α-Ta2C was studied in r2SCAN, where its rise of pressure for each kelvin at fixed volume and 300 K by r2SCAN equals 3.55 MPa/K.
LaB6 in #221 was studied in r2SCAN, where its rise of pressure for each kelvin at fixed volume and 300 K by r2SCAN equals 2.73 MPa/K.